First-principles data

PBE run on Ge3N4 [P31c], neutral N vacancy (site 1 of 4), 28-atom cell finished: average nearest-neighbor outward relaxation at the defect site = -0.088 Å, displacement d_max of the most displaced host atom = 0.196 Å
AM05 run on ordered Mg₀.₅Zn₀.₅Cl₂, two-dimensional crystal finished: IP = 8.00 eV